First-principles data

Crystal, Space group, Functional, Cell volume per atom [Å³/atom]
Ni7Tc3, C2/m, r2SCAN, 11.7